- fluorinated wurtzite ZnO(10-10) with 11.9 F/nm², reaction Zn(hfac)* + F* → Zn vacancy + ZnF(hfac)(g) at a top Zn atom (originally bonded to 4 F and 1 O), 1.34 nm² slab cell: HSE06-D3(BJ)//r²SCAN+rVV10 (remark: not checked against measurements; the surface is metastable, as it has a lower form) etch product desorption energy 2.19 eV
- NiCl2(10-14) with one added NiCl2 unit, reaction Ni* + 2 Cl* → NiCl2(g) at the added Ni atom (originally bonded to 4 Cl), 1.44 nm² cell: rev-vdW-DF2//r²SCAN+rVV10 (remark: not checked against measurements; its electronic state is in doubt) etch product desorption energy 1.05 eV
- fluorinated monoclinic ZrO2(-111), with 18.0 F per nm², reaction Zr* + 4 F* → Zr vacancy + ZrF4(g) at a top Zr atom (originally bonded to already come out onto the surface, 6.4 Å from its site, and has 6 F), in a rebuilt form of the surface, 1.33 nm² cell: rev-vdW-DF2//r²SCAN+rVV10 (remark: not checked against measurements; the surface has many rebuilt forms, and lower ones may exist; the surface is metastable, as it has a lower form) etch product desorption energy 2.01 eV
- (11-20)-oriented α-AlF3, reaction Al(acac)2* + F* → Al vacancy + AlF(acac)2(g) at a top Al atom (originally bonded to 5 F), 1.39 nm² slab cell: ωB97M-V//r²SCAN+rVV10 (remark: not checked against measurements; a state may be metastable) etch product desorption energy 4.93 eV
- (001) CuCl2 surface, reaction CuH* + Cl* → Cu vacancy + CuHCl(g) at a top Cu atom (originally bonded to 4 Cl), 1.67 nm² slab cell: HSE06-D3(BJ)//r²SCAN+rVV10 (remark: not checked against measurements; a lower magnetic state may exist; a state may be metastable; its electronic state is in doubt) etch product desorption energy 3.58 eV
- (001) SnF4 surface, reaction Sn(NH3)* + 4 F* → Sn vacancy + SnF4(NH3)(g) at a top Sn atom (originally bonded to 6 F), 1.65 nm² slab cell: r²SCAN+rVV10 (remark: not checked against measurements) etch product desorption energy 4.67 eV
- (100) HfF4 surface, reaction Hf(OCH3)* + 3 F* → Hf vacancy + HfF3(OCH3)(g) at a top Hf atom (originally bonded to 6 F), 1.52 nm² slab cell: RPBE//r²SCAN+rVV10 (remark: not checked against measurements) etch product desorption energy 1.07 eV
- (10-14) MgCl2 surface, reaction Mg* + 2 Cl* → Mg vacancy + MgCl2(g) at a top Mg atom (originally bonded to 5 Cl), 1.56 nm² slab cell: ωB97M-V//r²SCAN+rVV10 (remark: not checked against measurements) etch product desorption energy 3.39 eV